H-terminated Si(110) (one H per top-layer Si atom), reaction Si-H* + HfCp(NMe2)3 → Si-Hf(C5H5)(NMe2)2* + HNMe2 (HfCp(NMe2)3 = (cyclopentadienyl)tris(dimethylamido)hafnium), 1.25 nm² cell; optB88-vdW//r²SCAN+rVV10 (remark: not checked against measurements); ΔE, separated reactants → separated products: 0.08 eV
α-cristobalite SiO2(101) with 4.9 single silanols per nm², reaction O-H* + Hf(NEtMe)4 → O-Hf(NEtMe)3* + HNEtMe (Hf(NEtMe)4 = tetrakis(ethylmethylamido)hafnium), 1.63 nm² cell; optB88-vdW//r²SCAN+rVV10 (remark: not checked against measurements); ΔEr for forming the adsorbed products from the non-interacting reactants: -2.76 eV; ΔE, separated reactants → separated products: -1.88 eV; gaseous product desorption energy: 0.88 eV
bare Cu(111), reaction Ta(NtBu)(NMe2)3 → C10H26N4Ta* + H* (by C-H scission; Ta(NtBu)(NMe2)3 = (tert-butylimido)tris(dimethylamido)tantalum) at a full inhibitor layer of aniline (bound by aniline → C6H6N* + ½ H2; 5.4 per nm²), less one molecule per cell,, 1.48 nm² cell; rev-vdW-DF2//r²SCAN+rVV10 (remark: not checked against measurements; a product has no bond to the surface, and might desorb); ΔEr for forming the adsorbed products from the non-interacting reactants: 0.38 eV
amorphous Al2O3 with 7.2 OH per nm², reaction MoCl5 → MoCl4* + Cl* at a full inhibitor layer of pinacolborane (bound by HBpin + H* → BC6H12O2* + H2; 2.7 per nm²), less one molecule per cell,, 1.11 nm² cell; rev-vdW-DF2//r²SCAN+rVV10 (remark: not checked against measurements; one patch of a glass that a learned potential made; the slab has a lower form); ΔEr for forming the adsorbed products from the non-interacting reactants: -0.60 eV